DFT results

formula & symmetry & case & method & remark & result & expt. \\
\hline
MgZn4S5 & I-4 & - & DFT-HSE06 & - & calculated energy band gap 3.64 eV & - \\
InAl$_3$Te$_4$ & #186 & - & DFT-r2SCAN & - & shear modulus μ 11 GPa; Young's modulus E 28 GPa & - \\
Ag$_2$HgSI$_2$ & #36 & - & Boltzmann equation in r2SCAN & - & average relative linewidth ⟨Γ/ω⟩ at 300 K from the r2SCAN phonon Boltzmann equation 10.77 % & - \\
Ca$_2$ZrO$_4$ & #55 & bands: hse06, direction: fastest, kelvin: 300, field: 300, length: 50, mass: 1.0 & ensemble Monte Carlo (on r2SCAN's valleys corrected by HSE06, with an input set by hand) & with an input chosen by hand & maximum electron drift velocity 0.91 10⁷ cm/s; field required for 90% of maximum electron velocity 2200 kV/cm; relative decrease in electron velocity between the peak-velocity field and twice that field 6 %; v$_{drift}$ (electrons, F = 300 kV/cm) 0.34 10⁷ cm/s; average energy per electron in an electric field of 300 kV/cm 0.046 eV; transient electron drift velocity averaged over the initial 50 nm at 300 kV/cm 0.334 10⁷ cm/s & - \\
SrMg$_5$Al$_2$ & #71 & - & r2SCAN, from the Fermi surface & - & mean plasma energy ħω_p 4.52 eV & - \\
Cs$_3$In$_2$Sb$_2$ & #71 & - & r2SCAN+rVV10 & - & photon-energy span of the optically clear window above the lowest-lying plasmon mode 0.76 eV; width of the energy window where the principal components of Re ε differ in sign 0.25 eV; metric chroma (C*) 4; L* colour parameter 62; a* 0.00; CIE 1976 colour parameter b* -4 & - \\
MnPd$_4$ & #87 & - & DFT-r2SCAN & - & net magnetization 0.00 μB per atom & - \\
rhombohedral BaCeO3 & R-3c & - & DFT-HSE06 & - & calculated energy band gap 4.15 eV & BaCeO3 (perovskite, Pnma): band gap = 3.2 eV \\
TiFeAs & #62 & - & r2SCAN, with independent particles & - & extinction coefficient k of the film at 248 nm 1.94; film RI at 248 nm 2.36 & - \\
Zr$_5$InPb$_3$ & #193 & - & DFT-r2SCAN & - & cell volume per atom 22.9 A^3/atom & - \\
Al2(CN2)3 & R-3c & - & Boltzmann equation in r2SCAN & - & Wigner coherence term as a fraction of the total lattice thermal conductivity at 300 K (r2SCAN, Boltzmann transport) 4.76 %; lattice thermal conductivity anisotropy ratio κ$_{max}$/κ$_{min}$ at 300 K (BTE, r2SCAN) 1.50; smallest principal value of the lattice thermal conductivity tensor at 300 K from the Boltzmann transport equation with r²SCAN 12.59 W/(m K); average relative linewidth ⟨Γ/ω⟩ at 300 K from the r2SCAN phonon Boltzmann equation 1.11 %; average lattice thermal conductivity at 300 K (r2SCAN) 14.68 W/(m K) & - \\
ScTe$_5$ & #2 & - & DFT-HSE06 & - & formation energy per atom -0.43 eV per atom & - \\
Ti$_4$Mn$_3$Rh & #47 & - & DFT-r2SCAN & - & cell volume per atom 13.7 A^3/atom & - \\
Ag2MoO4 & Fd-3m & - & the Bethe-Salpeter equation (on r2SCAN's bands) & - & BSE binding energy of the lowest singlet exciton 0.580 eV; ΔE$_{ST}$ 137.2 meV; oscillator strength of the first bright exciton along its strongest polarization direction 1.1 per nm³; total oscillator strength of the lowest bright exciton 1.14 per nm³; energy spacing from the lowest singlet exciton (S$_1$) to the first nondark one 439 meV; E(first bright exciton) − E(S$_1$) 439 meV & - \\
wolframite InTaO4 & P2/c & - & G0W0 with the Bethe-Salpeter equation (from r2SCAN) & estimated for the indirect exciton, with the direct one at 5.25 eV & calculated G0W0+BSE optical gap 5.05 eV & - \\
SrAu$_4$Zn$_6$ & #187 & - & Ziman's formula (on r2SCAN's electron-phonon coupling, with PBEsol's spin-orbit correction) & - & r2SCAN phonon-limited temperature coefficient of resistivity α at 300 K with any correction for spin-orbit coupling 0.344 % per K & - \\
CaSb2Te4 & R-3m & - & HSE06, with r2SCAN's spin-orbit correction & - & calculated absorber energy bandgap (E$_g$) in the photodiode 0.53 eV & - \\
RbAuS$_2$ & #127 & - & DFT-HSE06 & - & calculated minimum direct band gap 2.57 eV; calculated E$_g$ (with SOC) 2.15 eV & - \\
BaTb$_2$Se$_4$ & #62 & - & DFT-r2SCAN & - & crystal density 6.24 g/cm³; formation energy with respect to competing phases -61 meV/atom & - \\
HfRh$_2$Au & #123 & - & DFT-r2SCAN & - & bulk modulus B$_0$ 219 GPa & - \\
TlTeS & #1 & - & HSEsol & - & cell volume per atom 29.7 A^3/atom & - \\
LiPrIn$_2$ & #63 & - & r2SCAN+rVV10 & - & shear modulus μ 30 GPa; Young's modulus E 76 GPa & - \\
Cd4TeSe3 & I-42m & temperature: 300 & r2SCAN+rVV10 & - & c-axis lattice thermal conductivity at 300 K from the Boltzmann transport equation with r2SCAN 3.84 W/(m K) & - \\
CaZrGeO$_5$ & #2 & - & Boltzmann equation in r2SCAN & - & Wigner coherence term as a fraction of the total lattice thermal conductivity at 300 K (r2SCAN, Boltzmann transport) 20.18 %; lattice thermal conductivity anisotropy ratio κ$_{max}$/κ$_{min}$ at 300 K (BTE, r2SCAN) 1.34; smallest principal value of the lattice thermal conductivity tensor at 300 K from the Boltzmann transport equation with r²SCAN 2.36 W/(m K); average relative linewidth ⟨Γ/ω⟩ at 300 K from the r2SCAN phonon Boltzmann equation 3.55 %; average κ$_L$ at 300 K (BTE, r2SCAN) 2.82 W/(m K); direction-averaged κ$_L$ (r2SCAN, 300 K, 20 nm grains) 1.95 W/(m K) & - \\